Calculated properties

Crystal  System  Method  Remark  Log10 of the forward rate constant in s⁻¹ (200 °C)  Log10 of the forward rate constant in s⁻¹ (300 °C)  Log10 of the forward rate constant in s⁻¹ (400 °C)  Log10 of the backward rate constant in s⁻¹ (300 °C, per site at unit coverages)
CH$_2$CHC(a) → CHCHC(a) + H(a) on the Ru(10$\bar{1}$1) facet  -  harmonic transition-state theory on r2SCAN+rVV10//rev-vdW-DF2  the same calculation in rev-vdW-DF2 missed its lab check on barriers  10.6  11.1  11.4  6.1
reaction SiH2SiH2* → 2 SiH2* on Mo/Si-terminated tetragonal MoSi2(110)  -  harmonic transition-state theory on RPBE//rev-vdW-DF2  -  7.7  8.6  9.3  6.7
dissociation of SiHOC(CF$_3$)(CHC(CF$_3$)(O))* into hfac* and SiH* on the Rh(111) surface  hfac: hexafluoroacetylacetonate  harmonic transition-state theory on RPBE//rev-vdW-DF2  -  6.9  8.0  8.7  9.4
the reaction CH2CH* → CH2* + CH* on Mo(111)  -  harmonic transition-state theory on r2SCAN+rVV10//rev-vdW-DF2  the same calculation in rev-vdW-DF2 missed its lab check on barriers  7.0  8.1  8.9  4.7
CHCH(CH)O(a) → CHCH(C)O(a) + H(a) on the Ir(211) facet  -  harmonic transition-state theory on RPBE//rev-vdW-DF2  -  7.0  8.1  8.9  5.7